Simulation summary

## monoclinic HfO₂, N-Ti pair (Nᵢ–Ti_Hf), charge 0, spin 1/2, about C1 symmetry, nucleus: Hf with 6 O at 2.03 to 2.25 Å and 1 N at 2.24 Å, 2.24 Å from the atom with the most spin
hybrid DFT (HSE06) results
remark: hardly checked against measurements for such a metal; this charge is never the stable one; the isotropic part lacks core polarization
¹⁷⁷Hf principal hyperfine coupling constant (smallest in magnitude): 14.7 MHz
principal component of A(¹⁷⁷Hf) with the second-largest magnitude: 15.2 MHz
¹⁷⁷Hf A-tensor eigenvalue of largest magnitude: 21.6 MHz